First-principles data

We ran r2SCAN+rVV10 on BiCsSiS4 in P21/c and found that its K/G is 1.77, its speed of longitudinal sound waves is 2.96 km/s, its S-wave velocity VS is 1.68 km/s, its average acoustic velocity is 1.87 km/s, its Debye temperature TD is 183 K and its κ_min is 0.38 W/(m·K). When Mg3Sr2Ba in P4/mmm is calculated with r2SCAN meta-GGA, the magnitude of the Sr quadrupole coupling constant is 5.73 MHz and the highest Sr NQR frequency is 0.955 MHz. We ran r2SCAN meta-GGA on Al3Ag7La2 in P2/m and found that its mean Bader effective charge QB of La is 1.54 e, its mean Bader effective charge QB of Ag is -0.72 e and its mean Bader effective charge QB of Al is 0.66 e. We ran r2SCAN+rVV10 on BaRbPS4 in Pnma and found that its nearest-neighbour P–S distance is 2.04 Å, its nearest-neighbour Ba–S distance is 3.13 Å and its nearest-neighbour Rb–S distance is 3.43 Å. We ran r2SCAN+rVV10 on Ta3Te4S2 in P3m1 and found that its density of states at the Fermi energy is 0.55 per eV per atom. We ran r2SCAN meta-GGA on RhScP in P-62m and found that its nearest-neighbour Rh–P distance is 2.45 Å and its nearest-neighbour Sc–P distance is 2.68 Å. When C10H22Cl2CuN2 in C2 is calculated with r2SCAN+rVV10, the magnetic moment is 0.00 Bohr magnetons per atom. When TlF3 (thallium(III) fluoride) in Pnma is calculated with r2SCAN meta-GGA, the band gap pressure coefficient is 6.6 meV/GPa, the theoretical dE_g/d ln V is -0.43 eV, the theoretical volume deformation potential of the minimum direct band gap is -1.37 eV and the bulk modulus −V(∂P/∂V) is 65.2 GPa. When Ti2ZnPbO6 in C2/c is calculated with r2SCAN meta-GGA, the nearest-neighbour Ti–O distance is 1.77 Å, the nearest-neighbour Zn–O distance is 1.91 Å and the nearest-neighbour Pb–O distance is 2.45 Å. We ran r2SCAN meta-GGA on Cr12Ga2Zn3S24 in I-4m2 and found that its mean Bader effective charge QB of Zn is 0.98 e, its mean Bader effective charge QB of Ga is 1.34 e, its mean Bader effective charge QB of Cr is 1.42 e and its mean Bader effective charge QB of S is -0.94 e. When EuSr3N2I2 in P3m1 is calculated with r2SCAN+rVV10, the principal EFG component Vzz at the Eu site is 8.67 ×10²¹ V/m², the Eu-site field-gradient asymmetry parameter is 0.00, the magnitude of the Eu quadrupole coupling constant is 189 MHz and the highest Eu NQR frequency is 56.8 MHz. We ran HSE06 hybrid DFT on RuCa2SbO6 in P21/c and found that its theoretical Eg is 2.26 eV. When In2RhNiMg2Li2 in P-4m2 is calculated with r2SCAN meta-GGA, the principal EFG component Vzz at the Mg site is 0.34 ×10²¹ V/m², the Mg-site field-gradient asymmetry parameter is 0.94, the magnitude of the Mg quadrupole coupling constant is 1.64 MHz, the highest Mg NQR frequency is 0.439 MHz, the principal EFG component Vzz at the Rh site is -0.60 ×10²¹ V/m² and the Rh-site field-gradient asymmetry parameter is 0.00. We ran r2SCAN+U on In2CeRbI6 in R3 and found that its nearest-neighbour Ce–I distance is 3.15 Å, its nearest-neighbour In–I distance is 3.44 Å and its nearest-neighbour Rb–I distance is 3.62 Å. We ran HSE06 hybrid DFT on Tl3BiAs2O8 in P-3m1 and found that its theoretical Eg is 3.76 eV. When C9H12BrNO3S in P-1 is calculated with r2SCAN+rVV10, the theoretical smallest direct band-gap energy Eg,dir is 4.85 eV.